DFT results

Calculations on 3R-CuAlO2 with DFT-r2SCAN yield a formation energy of -2.27 eV/atom.
Calculations on Cd5SeS4 [R3m] with r2SCAN+rVV10 yield a formation energy of -0.77 eV/atom.